{"formula": "Pt2Ag5", "sg": "C2/m", "xc": "r2SCAN", "dNN(Pt–Pt) [Å]": 2.78, "shortest Pt–Ag bond length [Å]": 2.81, "dNN(Ag–Ag) [Å]": 2.83}